{"formula": "Sr6Sb3O2(101)", "sg": "I4/mmm", "case": "4.9 Å slab", "xc": "AM05", "remark": "doubtful: it includes the strain energy of another functional's geometry", "surface energy [J m⁻²]": 0.6}
{"formula": "Ba2NiCu", "sg": "R3m", "case": "neutral vacant barium site (site 2 of 2), supercell of 28 atoms", "xc": "r2SCAN", "density of states N(E) averaged over approximately E_F ± 0.4 eV [states/eV per atom]": 0.783}
{"formula": "LaPtPdGa2", "sg": "P4/nmm", "xc": "PET-OMat-S (machine-learned potential)", "volume [Å³/atom]": 20}
{"formula": "MgCu2SiS4", "sg": "Pmn21", "case": "W substituting for Mg, 1 in 4", "expt.": "undoped MgCu2SiS4 (orthorhombic, Pmn21): band gap 3.2 eV", "xc": "HSE06", "computed widest band gap in the vicinity of the Fermi level [eV]": 1.109, "computed highest occupied to lowest unoccupied eigenvalue gap [eV]": 1.109, "M_tot per cell [μB]": 2, "maximum spin magnetic moment on a single atom [μB]": 1.043}
{"formula": "EuAuAs(11-20)", "sg": "P6_3/mmc", "case": "4.4 Å slab", "xc": "r2SCAN", "work function Φ [eV]": 3.5}
{"formula": "Mn2CoAl2B2(100)", "sg": "Cmmm", "case": "7.1 Å slab", "xc": "r2SCAN+rVV10", "magnetization M [μ_B/atom]": 0.8}
{"formula": "TaWMo2C4(11-20)", "sg": "P3m1", "case": "7.3 Å slab", "xc": "r2SCAN", "average nearest-neighbor distance [Å]": 2.109, "z_max − z_min of the slab's atomic positions [Å]": 5.848, "smallest interatomic separation [Å]": 2.012}
{"formula": "L12 NbRh3(311)", "case": "3.5 Å slab", "xc": "HSE06", "computed band gap E_g [eV]": 0.0}
{"formula": "RhPt2B", "sg": "Pmmn", "case": "neutral antisite platinum on the rhodium sublattice, supercell of 32 atoms", "xc": "r2SCAN", "density of states N(E) averaged over approximately E_F ± 0.4 eV [states/eV per atom]": 0.622}
{"formula": "ZnBi2F12", "sg": "P-1", "xc": "rVV10", "computed band gap E_g [eV]": 1.9}
{"formula": "Si2C3", "sg": "Cm", "xc": "HSE12", "computed widest band gap in the vicinity of the Fermi level [eV]": 1.864, "computed highest occupied to lowest unoccupied eigenvalue gap [eV]": 1.864}
{"formula": "Sr5N2S2", "sg": "C2/m", "xc": "r2SCAN", "volume [Å³/atom]": 25}
{"formula": "Tl2HSBr", "case": "(100) film, about 12 Å thick (on the ordered crystal's own axes)", "xc": "r2SCAN", "ionisation energy [eV]": 5.0}
{"formula": "Yb3AuIn3Ge2(10-10)", "sg": "P-62m", "case": "6.3 Å slab", "xc": "GAM", "work function Φ [eV]": 3.5}
{"formula": "Co4NiCu", "sg": "P-6", "case": "substitutional palladium on the copper site, substitution level 1/6", "xc": "PBEsol", "substitution energy E_sub [eV]": -0.1}
{"formula": "Ru2NiCu5", "sg": "P3m1", "xc": "HISS", "computed band gap E_g [eV]": 0.0}
{"formula": "Sr2AlO3H", "sg": "I4mm", "case": "neutral Al vacancy, 35-atom cell", "xc": "r2SCAN+D3(BJ)-ATM", "M_tot per cell [μB]": 3, "maximum spin magnetic moment on a single atom [μB]": 0.649}
{"formula": "MnBiO4", "case": "(110)-oriented slab, thickness ≈ 8 Å, indices referred to the ordered cell", "xc": "HSE06", "maximum spin magnetic moment on a single atom [μB]": 2.356}
{"formula": "La6SbBi5(010)", "sg": "C2/m", "case": "20.8 Å slab", "xc": "PBEsol", "computed band gap E_g [eV]": 0.0}
{"formula": "ordered Sn0.5Ge0.25Si0.25(010)", "sg": "P2_1/m", "case": "6.4 Å layer with hydrogen surface passivation", "xc": "PBEsol", "surface energy referenced to the bulk and molecular H2 [J m⁻²]": 0.357}
{"formula": "Ca3IrAl3Si2", "sg": "P-62m", "xc": "PBEsol", "B_0 [GPa]": 81}
{"formula": "AgAlTeSe", "sg": "I2_12_12_1", "xc": "PET-MAD-S 1.6+D3(BJ) (machine-learned potential)", "G_VRH [GPa]": 15.12, "modulus of elasticity (Hill average) [GPa]": 41.25, "highest Γ-point phonon frequency of the simulation cell [cm^-1]": 342.5, "ΔE_mix vs. I-42d AgAlTe2 and I-42d AgAlSe2 [meV/atom]": 13.11, "Poisson's ratio (Hill)": 0.364, "longitudinal sound velocity v_l (polycrystalline) [km/s]": 3.671}
{"formula": "Nb2VMo(110)", "sg": "F-43m", "case": "6.7 Å slab", "xc": "WC", "density of states N(E) averaged over approximately E_F ± 0.2 eV [states/eV per atom]": 1.248}
{"formula": "Sr2Rh3AgSb4", "sg": "P-4m2", "case": "neutral antisite rhodium on the antimony sublattice (site 2 of 3), 30-atom supercell, elemental reference states", "xc": "PET-MAD-S 1.6 (machine-learned potential)", "ΔE_f [eV]": 1.5}
{"formula": "RhIr2Te6", "sg": "C2/m", "xc": "r2SCAN", "density of states N(E) averaged over approximately E_F ± 0.4 eV [states/eV per atom]": 0.263}
{"formula": "Ca3Rh8In", "sg": "Cm", "case": "neutral Ca vacancy (next to 3 Ca, 1 In and 12 Rh), 36-atom cell, from the pure elements", "xc": "BEEF-vdW", "remark": "doubtful: it includes the strain energy of another functional's geometry", "ΔE_f [eV]": 3.0}
{"formula": "Ba5As3", "sg": "P6_3/mcm", "xc": "r2SCAN", "E_form [eV per atom]": -1.2}
{"formula": "MoO2", "sg": "Fm-3m", "case": "(311) surface, 8.9 Å film", "xc": "r2SCAN", "magnetization M [μ_B/atom]": 0.7}
{"formula": "Al5As4Bi", "sg": "I-4", "xc": "MGGAC", "computed band gap E_g [eV]": 2.1}
{"formula": "KLuW2O8", "sg": "C2/c", "case": "neutral K interstitial, 24-atom cell, from the pure elements", "xc": "PBEsol", "ΔE_f [eV]": 2.1}
{"formula": "SrCaNI(11-20)", "sg": "R-3m", "case": "9.6 Å slab", "xc": "HSE06", "computed band gap E_g [eV]": 1.8}
{"formula": "TaCrN", "sg": "P31m", "case": "substitutional carbon on the nitrogen site (site 2 of 2), substitution level 1/9", "xc": "BEEF-vdW", "density of states N(E) averaged over approximately E_F ± 0.4 eV [states/eV per atom]": 0.745}